First-principles data

Calculations on Cs4CrSiBr12 (space group R-3m) with HSE06 yield a calculated energy band gap of 0.0 eV. With HSE06, we obtain for Mo16AgAu (space group C2/m) (+0.8% uniaxial strain along [100]) a calculated energy band gap of 0.0 eV. Calculations on C2N2 (space group Pbca) (at 2 GPa) with RS-DDH yield a calculated energy band gap of 7.6 eV. With PBE0, we obtain for orthorhombic perovskite SrZrO3 (space group Pnma) (+3% (100) biaxial strain) a calculated energy band gap of 5.7 eV.